Calculated properties

According to r2SCAN+rVV10, a polar Pca2_1 Hf0.5Zr0.5O2(001) slab between the (110) faces of two tungsten electrodes shorted together (8 cation planes thick, ordered alloy, bcc W strained to fit the film, abrupt single-domain model, polarization counted from cubic fluorite, with 1/2 O removed for each outermost cation at its top interface, polarized away from the top interface, at the interface that the polarization points away from) (remark: not checked against measurements) has a 2D density of O(film)···W(electrode) close contacts of 8.8 per nm², a length of the shortest contact between oxygen in the film and tungsten in the electrode of 2.05 angstrom, an interatomic distance averaged over O(film)···W(electrode) contacts of 2.16 angstrom, a 2D density of Hf(film)···W(electrode) close contacts of 16.4 per nm², a length of the shortest contact between hafnium in the film and tungsten in the electrode of 2.78 angstrom and an interatomic distance averaged over Hf(film)···W(electrode) contacts of 3.49 angstrom.